DFT results

formula	symmetry	system	method	result
cubic Co4 Cu1 S8	F-43m, #216	-	r2SCAN	formation energy -0.43 eV/atom
orthorhombic Ca1 Fe4 O6	Cmcm, #63	-	r2SCAN+rVV10	shear modulus 77 GPa; Young's modulus 204 GPa
tetragonal As2 Cu1 Mn2 O2 Sr2	I-4m2, #119	-	r2SCAN	formation energy -1.60 eV/atom
tetragonal Ga1 O3 Si1	I41/a, #88	(100) facet	r2SCAN	surface energy 0.90 J/m2
orthorhombic Sb1 Te1 Y1	Pnma, #62	-	r2SCAN+rVV10	magnetic moment 0.00 μB/atom
orthorhombic Ni3(AsO4)2	-	-	r2SCAN+U with independent particles and r2SCAN+U's gap, at 589 nm	birefringence at 589 nm, if that lies below the direct gap 0.030; refractive index at 589 nm, if that lies below the direct gap 2.08
spinel CdCr2O4	Fd-3m, #227	-	r2SCAN+U	magnetic moment 0.86 μB/atom
monoclinic K3 Si1 Te3	C2/m, #12	-	r2SCAN+rVV10	bulk modulus 18 GPa
monoclinic S6 Sc5	C2/m, #12	-	linear response in r2SCAN	electron-phonon coupling λ 0.38
tetragonal ordered Mg0.5Hg0.5Se	I-42d, #122	-	HSE06	theoretical least direct gap 1.66 eV
orthorhombic Cu1 O1 Ti3	Cmcm, #63	-	r2SCAN+DMFT at 600 K with no U on the anions	weight of the conductivity under 0.5 eV by DMFT, as a share of the bands' 95 %; daylight transmittance of a metal's 10 nm film by DMFT 24 %; solar absorptance of a flat surface by DMFT 43.2 %; absorption coefficient at 5000 nm by DMFT 25.9 per μm; reflectance at 5000 nm by DMFT 83 %; paramagnet's gap in DMFT's optics 0.0 eV
tetragonal F4 K3 Nb8 O10	P4mm, #99	-	r2SCAN	volume 15.0 Å³/atom